r2SCAN+rVV10 predicts that the reaction SiH2Cl* → SiH2* + Cl* (decomposition of an adsorbed fragment; the group's Cl moves to a surface Si atom that is three or more bonds from its site, and its Si atom bonds to a surface Si atom that is two bonds from its site) at the two atoms of one dimer (Si-SiH2Cl and Si-Cl) on otherwise clean Si(001)-2×1 in which one C atom sits in the nearest like top site that has no bond to the site (cell cross-section 2.36 nm² parallel to the surface) (remark: not checked against measurements; a state with two lone dangling bonds may have a lower, spin-polarized form; the reference surface relaxed to a lower form) has a reaction energy ΔE of -0.54 eV.

DFT-r2SCAN predicts that diffusion of the pair of substitutional Cl and a vacancy on Al sites along the Σ5 (310)[001] symmetric tilt grain boundary in CsCl-type NiAl (remark: not checked against measurements; a path might leave an antisite behind; a lower path may exist) has a [1-30] migration barrier of 3.48 eV, a lowest-direction migration energy relative to bulk of -0.71 eV and a migration barrier in the easiest direction minus the bulk's, plus the segregation energy of -3.09 eV.

DFT (LDA) predicts that P42/nmc tetragonal Hf0.5Zr0.5O2, Sr on 3.12% of cation sites, compensating O vacancies on 1.56% of O sites (epitaxially strained to the (111) plane of the polar phase at 0% biaxial strain, in its own lowest-energy orientation, single Zr16Hf15SrO63 SQS) (remark: the same calculation in r2SCAN+rVV10 missed its lab check) has an energy referenced to the polar Pca21 film of 25.8 meV per formula unit.

DD-r2SCAN gives the germanium–sodium complex (Ge_Si–Na_i) in α-quartz SiO2 (net spin moment: 0 μB for charge +1, 1 μB for charge 0, metastable defect configuration for charge +1) (remark: one charge is never the lowest (negative U); such values missed their lab check) a reorganisation energy λ for q = +1, starting at the q = 0 equilibrium geometry of 3.17 eV.

DFT-r2SCAN predicts that diffusion of the interstitial B along the (131) twin boundary in C54 TiSi2 (with a the shortest axis and c the longest) (remark: not checked against measurements) has a segregation energy relative to the same defect in bulk TiSi2 (negative = favourable) of -0.32 eV.

r2SCAN ΔSCF on r2SCAN+rVV10 geometries gives an F atom (bonded to 2 Zn of the surface) of reacted F2 (split into 2 × F (on Zn)) on fluorinated wurtzite-phase ZnO(10-10) carrying 11.9 F/nm² (surface coverage 0.75 nm⁻²) (remark: not checked against measurements; the surface is metastable, as it has a lower form; other products may be lower) a F 1s core-level shift with respect to F bound to another F in gaseous F2 of -5.30 eV, an initial-state component of the F 1s binding-energy shift with respect to F bonded to one other F in the free F2 molecule of -2.03 eV and a screening contribution to the F 1s binding energy shift vs. F bonded to F in gaseous F2 of -3.27 eV.

DFT-r2SCAN gives hydrogen trapped by the nitrogen vacancy in Ta5N6 (space group No. 193) (hydrogen with 4 Ta in its first coordination shell) (remark: not checked against measurements; the real crystal is probably full of vacancies, unlike this ideal one) an interstitial H–vacancy binding energy without zero-point correction (positive = attractive) of 1.12 eV and a binding energy Eb between the vacancy and the H interstitial (zero-point vibrations included, positive if binding is favourable) of 1.28 eV.

DFT-PBEsol gives HfC (space group No. 225) (tensile loading in the [110] direction, uniaxial stress state) (remark: not checked against measurements; in r2SCAN an instability sets in before the peak) an engineering strain corresponding to the ideal tensile strength of 27.5 %.

HSE06-D3(BJ) on r2SCAN+rVV10 geometries gives a bilayer of GaSe-type GaInSe2 (Se-Ga-In-Se from the bottom) midway between AbbA BccB and AbbA CaaC stacking (sites lettered from the bottom, anions in capitals) (remark: not checked against measurements; sensitive to the layer spacing, which this method didn't relax) a relative energy with respect to AbbA BccB stacking of 26.74 meV per unit cell.

DFT-r2SCAN predicts that a perfect crystal of C11b MoSi2 (smallest cell, too small to slip, elongated along the normal to (101) at 0 K without lateral cell relaxation or shear, tensile stress counted positive) has a normal stress at 30% strain of 42.0 GPa.

RPBE//rev-vdW-DF2 predicts that the bond-breaking step HCOOH* → HCO* + OH* on Ru(10-15) with a pre-adsorbed (EtCp) layer of 1.8 nm⁻² (1.69 nm² of surface per periodic cell) has an Ea,rev (from separately adsorbed products) of 1.20 eV.

r2SCAN+rVV10 gives layered hexagonal (held flat) AlN with Zn on 8.33% of the cation sites and Hf on 8.33% of the cation sites (clamped to the wurtzite phase's (0001) plane at -1% biaxial strain, one quasi-random Al40Zn4Hf4N48 cell) a CN_eff(N) of 3.3 and an average bond length of N of 1.826 Å.

rev-vdW-DF2//r2SCAN+rVV10 gives the removal of one surface atom as Ag(g) on initially unpassivated silver (111) surface with hydrogen adsorbed to an areal density of 4.6 atoms/nm² (simulation cell with a 0.86 nm² cross-section parallel to the surface) (remark: not checked against measurements; an upper bound) a ΔE_removal at the most favorable site found, with any ligands drawn from the surface of 3.44 eV.

DFT-HSE06 gives a near-interface Si dangling bond with one Si–Si and two Si–O back bonds in a stack of SiO2 on Si0.75Ge0.25(110) coherently strained to Si (1.4 Å into the amorphous SiO2 from interface 1, total charge 0, reaction: Si-H + NH3 → Si-NH2 + H2) (remark: one path at one site in one model; an end point may not be fully relaxed; the path dips below its start; not checked against measurements) a reaction energy ΔEr (EFS − EIS) of -0.01 eV.

B3LYP-D4/C-PCM gives the third transition structure in water-induced Si-N bond breaking of the Si(OH)3-NHSi(NH2)3 model cluster of silicon nitride, in aqueous solution (3 further explicit waters, in pure water, associative path; at this point: Si-N breaks) a silicon–nitrogen separation along the bond to the leaving group of 2.394 Å and an imaginary-mode frequency νi (magnitude) of 154 cm-1.

ωB97M-V//ωB97X-D3(BJ) gives gaseous MgCl(NEtMe) (name: chloro(ethylmethylamido)magnesium) (remark: not checked against measurements) an ionization energy without geometry relaxation of 7.72 eV, an ionization energy (adiabatic) of 7.46 eV, an EA_ad of 0.54 eV and an anion VDE of 1.35 eV.

harmonic transition-state theory on r2SCAN+rVV10//rev-vdW-DF2 gives the reaction RhO(hfac)* → Rh(hfac)* + O* on Rh(100) (hfac: hexafluoroacetylacetonate) (remark: the same calculation in rev-vdW-DF2 missed its lab check on barriers) a log10 of the forward rate constant in s⁻¹ at 200 °C of 7.5, a log10 of the forward rate constant in s⁻¹ at 300 °C of 8.5 and a log10 of the forward rate constant in s⁻¹ at 400 °C of 9.2.

RPBE gives Ru substituting for Ni at the coincidence interface of NiAl(110) with Ta-terminated WC-type TaN(0001) (one solute atom per 1.51 nm², matched at 13:20 surface cells, rotated by 16.1°, TaN strained by 1.5% and -0.6%) (remark: the same calculation in r2SCAN missed its lab check; an idealized interface, with no sites tried inside the TaN; the conductor would break within itself first) a Rice-Wang strengthening energy per solute atom (positive = strengthening, negative = embrittling), solute remaining on the TaN surface of 0.77 eV.

harmonic transition-state theory on optB88-vdW//rev-vdW-DF2 predicts that the reaction AlH(acac)* → AlH* + acac* on Al/Cu-terminated η2-CuAl(001) (axes b < c < a) (acac: acetylacetonate) (remark: the same calculation in rev-vdW-DF2 missed its lab check on barriers; a much lower path may exist; DFT didn't follow the whole path) has a log10 of the forward rate constant in s⁻¹ at 200 °C of -2.3, a log10 of the forward rate constant in s⁻¹ at 300 °C of 0.7, a log10 of the forward rate constant in s⁻¹ at 400 °C of 2.9 and a log10(k_rev/s⁻¹) at 300 °C, per site at unit coverages of 6.7.

r2SCAN-D4//ωB97X-D3(BJ) gives the gas-phase reaction Ta(NH2)3I2 + NH3 → Ta(NH2)4I + HI (remark: the same calculation in ωB97M-V missed its lab check on activation energies; the saddle lies below the separated products) a 298 K activation enthalpy for the singlet channel measured from the separated-reactant asymptote of 16.4 kJ mol⁻¹.

r2SCAN on a learned potential's geometries predicts that an additional O atom in a-W39Si23N38 (mean value for the set of cells) (remark: a lower path may have been missed; a learned potential made the glass) has a ⟨l⟩ along the easiest endless path of 1.4 Å.

DFT-r2SCAN gives boron-site titanium in BN (space group No. 216) (spin magnetic moments of 1 and 2 μB in charge states 0 and -1, respectively) (remark: such energies were too low in their lab check) a vertical optical transition energy for electron ionization at q = -1 of 0.60 eV and a classical (Franck-Condon) emission energy for radiative hole capture at charge -1 of 4.40 eV.

PBE0-D3(BJ) on r2SCAN+rVV10 geometries gives the reaction Ge-O + HCl → Ge-Cl + H-O of one molecule with one Ge-O bond in non-crystalline GeO2 (one scissile bond of 1.75 Å selected for a low-lying transition state, with 4 O around the target Ge and 2 Ge around the leaving O, whose other bond is at 119° to it) (remark: the same calculation in r2SCAN+rVV10 missed its lab check on reaction energies; a learned potential made the glass) a ΔE_rxn (vs. free molecule + empty glass, negative = favourable) of -0.34 eV.

HSE06 on r2SCAN geometries predicts that an O atom (bonded to 2 In and 2 Zn at 2.03 to 2.25 Å) (the lower in coupling of 2 such) in a-InZnO (In:Zn = 5:1) (non-defective cell, melt-quench realization 5) (remark: such values missed their lab check; a learned potential made the glass) has a C_Q (e²qQ/h) of ¹⁷O of 2.42 MHz.

r2SCAN ΔSCF predicts that an O atom (neighbours Zn at 1.96 Å (which has 4 O), In at 2.11 Å (5 O), In at 2.23 Å (6 O), In at 2.46 Å (5 O); 2.14 Å from the defect) at an O vacancy (charge +2; the missing O was bonded to 2 In and 1 Ga; nearest metals In at 1.7 Å, Ga at 2.1 Å, In at 2.5 Å, Ga at 2.8 Å and Zn at 3.0 Å) in amorphous 2:3:1 indium-gallium-zinc oxide (remark: not checked against measurements; a learned potential made the glass; includes a lasting rearrangement of the glass; without the cell's charged background, about 0.2 eV higher per unit of positive charge) has a XPS chemical shift ΔEb of the O 1s level relative to its mean in the defect-free film of 0.60 eV.

optB86b-vdW on r2SCAN geometries gives tungsten diffusing by the vacancy mechanism in ScAl (space group No. 221) (substitutional on the Al site, paired with an Al vacancy, chemical potentials limited by the elemental phases or spontaneous vacancy formation, competing compounds neglected) (remark: the same calculation in r2SCAN missed its lab check; the whole cell distorts, so it may depend on the cell's size; an upper bound; diffusion in real samples may be far faster) a diffusion activation energy at the equilibrium vacancy concentration under Sc-rich conditions of 3.45 eV and a diffusion activation energy at the equilibrium vacancy concentration under Al-rich conditions of 4.40 eV.

r2SCAN+rVV10 gives an unsupported 8-cation-layer Hf0.5Zr0.5O2 (112) slab cleaved from the tetragonal P42/nmc phase (indices in the a, b, c = 3.6, 3.6, 5.2 Å setting, Hf/Zr alternating plane by plane, after adsorption of 5 H2O per side per 37 Å² cell) (remark: this method missed its lab check; it may have no barrier to the lower form; only metastable) a γ_surf (mean of both faces, relative to the crystal and free H2O at 0 K) of -0.9 J m-2.

r2SCAN on HSE06 geometries gives the nitrogen–vacancy complex (N_O–Vac_In) in InGaZnO4 (space group No. 10) (Ga and Zn ordered in rows, charge +1, spin 1/2, on the In site with 6 O at a mean 2.19 Å and the O site with 1 Ga and 3 In at a mean 2.15 Å, about C1 symmetry, nucleus: Ga with 5 O at 1.86 to 2.11 Å, 2.95 Å from the atom with the most spin) (remark: the isotropic part lacks core polarization; in a test radical the isotropic part was over 25% off the all-electron value) a ⁶⁹Ga isotropic hyperfine coupling of 29.0 MHz and a ⁶⁹Ga anisotropic hyperfine parameter b (A∥ = a + 2b) of 1.81 MHz.

HSE06-D3(BJ) on r2SCAN+rVV10 geometries gives a bilayer of HfSSe (Se-Hf-S from the bottom) on HfSSe (S-Hf-Se from the bottom) in AbC CaB stacking (stacking notation starts at the bottom, capitals mark anions) (remark: not checked against measurements; sensitive to the layer spacing, which this method didn't relax) a ΔE relative to AbC AbC stacking of 132.60 meV per unit cell.

DFT-r2SCAN predicts that Ni migration by the vacancy mechanism in RuSi (space group Pm-3m) (on Si's site, paired with a vacancy of Si) (remark: not checked against measurements; activation energies built on it missed their lab check) has a 3D migration barrier of 2.88 eV and a highest saddle-point energy for solute jumps, relative to the most stable solute–vacancy pair of 2.88 eV.

DFT-HSE06 gives Ta on Hf's site in HfO2 (space group Pca21) (charge -2, spin 1/2, about C1 symmetry, nucleus: O with 4 Hf at 2.13 to 2.25 Å, 3.67 Å from the atom with the most spin) (remark: this charge is never the stable one; the electron may be partly the host's own) a site-projected net spin of p character (PAW sphere) of 0.005 electrons.

r2SCAN+rVV10 gives H-terminated Si(111) (one H per top Si atom) with 1.7 HCl per nm² adsorbed (simulation cell with a 1.15 nm² cross-section parallel to the surface) (remark: a rebuilt layer, which a real surface needn't reach; from a provisional projection) a back-bond strength as mean ICOHP before modification, Si–Si bonds that stay intact at surface Si bonding to 1 added H of -5.55 eV and a post-modification mean ICOHP of surviving Si-Si back bonds at surface Si bonded to 1 added H of -5.68 eV.